crystal  space group  method  result
monoclinic Cd2Zn2Te3Se  C2  hybrid DFT (HSE06)  calculated direct band gap 1.76 eV; calculated band gap with SOC 1.52 eV
cubic SrSiF6  Fm-3m  hybrid DFT (HSE06)  calculated direct band gap 9.36 eV; calculated band gap with SOC 9.35 eV
tetragonal CuIn2AsSe2  I-4m2  hybrid DFT (HSE06)  calculated direct band gap 0.51 eV; calculated band gap with SOC 0.43 eV
CaPbTe2  P4/mmm  hybrid DFT (HSE06)  calculated direct band gap 1.39 eV